Task: estimate the DFT-PBEsol result for monoclinic NaAlSe₂ (No. 12) (remark: doubtful).
Answer: m_h* (harmonic average over directions) 0.550 mₑ

Task: estimate the DFT (LDA) result for monoclinic WSSe (No. 6).
Answer: m_h* (harmonic average over directions) 0.768 mₑ

Q: What does optB88-vdW give for monoclinic SrScCuTe₃ (No. 11)?
A: The m_h* (harmonic average over directions) is 0.412 mₑ.

Task: estimate the DFT-r2SCAN result for monoclinic Cs₈S₂TeSe (No. 12) (remark: doubtful).
Answer: m_h* (harmonic average over directions) 2.385 mₑ

Task: estimate the DFT-PBEsol result for monoclinic Li₆TaNbO₈ (No. 6) (remark: doubtful).
Answer: m_h* (harmonic average over directions) 4.193 mₑ

Q: What does WC give for tetragonal LiGaS₂ (No. 122)?
A: The m_h* (harmonic average over directions) is 0.585 mₑ, the G_Hill is 20.53 GPa, the isotropic Young's modulus in the Voigt–Reuss–Hill (VRH) scheme is 53.46 GPa, the C11 is 63.22 GPa, the C12 is 29.10 GPa and the C13 is 39.98 GPa.

Task: estimate the SG4 result for orthorhombic ZnMg₃S₄ (No. 42).
Answer: m_h* (harmonic average over directions) 0.586 mₑ

Task: estimate the DFT-r2SCAN result for triclinic Co₈P₈Te₅Se₃ (No. 1).
Answer: m_h* (harmonic average over directions) 0.490 mₑ, G_Hill 101.0 GPa, isotropic Young's modulus in the Voigt–Reuss–Hill (VRH) scheme 238.5 GPa, mixing energy relative to CoPSe and CoPTe in the Pbca structure 20.17 meV atom⁻¹, Hill-averaged Poisson ratio 0.181 and polycrystalline P-wave velocity 6.154 km/s

Q: What does DFT-r2SCAN give for monoclinic FrK₂AgAu₂Bi₂ (No. 12) (remark: doubtful)?
A: The m_h* (harmonic average over directions) is 0.354 mₑ.

Task: estimate the SCAN result for monoclinic LaAlTaNbO₈ (No. 3) (remark: doubtful).
Answer: m_h* (harmonic average over directions) 1.313 mₑ

Task: estimate the r2SCAN+rVV10 result for Cd4HgS4Te (Cm) (remark: doubtful).
Answer: m_h* (harmonic average over directions) 0.504 mₑ

Q: What does DFT-PBEsol give for monoclinic Ga₄Al₂As₃P₃ (No. 5)?
A: The m_h* (harmonic average over directions) is 0.196 mₑ, the G_Hill is 45.93 GPa, the isotropic Young's modulus in the Voigt–Reuss–Hill (VRH) scheme is 115.1 GPa, the max. Γ phonon freq. (computed cell) is 425.6 cm⁻¹, the mixing energy relative to Ga₂AlP₃ and Ga₂AlAs₃ in the I4̄m2 structure is 4.310 meV atom⁻¹ and the Hill-averaged Poisson ratio is 0.253.

Q: What does r2SCAN+SOC give for trigonal RbHgBiBr₆ (No. 149) (remark: doubtful)?
A: The m_h* (harmonic average over directions) is 7.471 mₑ.

Task: estimate the DFT-r2SCAN result for TiVCoAl (F-43m).
Answer: m_h* (harmonic average over directions) 0.631 mₑ and largest on-site spin moment 2.391 Bohr magnetons

Task: estimate the rev-vdW-DF2 result for monoclinic Mo₃S₂Se₃Te (No. 8).
Answer: m_h* (harmonic average over directions) 0.955 mₑ

Q: What does r2SCAN+D3(BJ)-ATM give for monoclinic RbSnCl₃ (No. 11) (remark: doubtful)?
A: The m_h* (harmonic average over directions) is 1.159 mₑ.

Q: What does DFT-PBEsol give for Ga4B2N4AsP (Cm) (remark: doubtful)?
A: The m_h* (harmonic average over directions) is 0.297 mₑ.

Task: estimate the DFT-PBEsol result for monoclinic Cs₂I₃Br (No. 8) (remark: doubtful).
Answer: m_h* (harmonic average over directions) 0.578 mₑ

Task: estimate the DFT-r2SCAN result for orthorhombic CaMgSe₂ (No. 38).
Answer: m_h* (harmonic average over directions) 0.449 mₑ

Q: What does DFT-PBEsol give for monoclinic InGaS₂ (No. 15) (remark: doubtful: the gap is so narrow that the bands may be inverted)?
A: The m_h* (harmonic average over directions) is 0.437 mₑ.

Q: What does rev-vdW-DF2 give for monoclinic AuBO₂ (No. 15)?
A: The m_h* (harmonic average over directions) is 1.723 mₑ and the max. Γ phonon freq. (computed cell) is 1182 cm⁻¹.

Task: estimate the DFT-PBEsol result for trigonal SrCa₂Te₃ (No. 164).
Answer: m_h* (harmonic average over directions) 0.311 mₑ, G_Hill 24.05 GPa, isotropic Young's modulus in the Voigt–Reuss–Hill (VRH) scheme 59.82 GPa, C11 68.91 GPa and C12 20.27 GPa

Task: estimate the r2SCAN+D3(BJ) result for ZrSn4S2Se8 (Cm).
Answer: m_h* (harmonic average over directions) 0.372 mₑ

Q: What does DFT (LDA) give for CrSeI (P21/m) (remark: doubtful)?
A: The m_h* (harmonic average over directions) is 2.035 mₑ.